Simulation summary

With PBEsol, we obtain for Cd1 S6 Zn5 (P3m1, no. 156) (at 1 GPa) a cell volume per atom of 19.8 Å³/atom.